* clean Si-Co-Si trilayer-terminated CoSi2(111), Pt atom (bonded to 8 C) of intact adsorbed Pt(MeCp)Me3, adsorbed at a surface density of 0.91 × 10¹⁴ per cm²: r²SCAN ΔSCF on r²SCAN+rVV10 geometries (remark: not checked against measurements; less sure for a transition metal in a compound) initial-state part of the Pt 4f7/2 shift (relative to Pt bonded to 8 C in gaseous Pt(MeCp)Me3, after adding the adsorbate-free surface's work function) 1.99 eV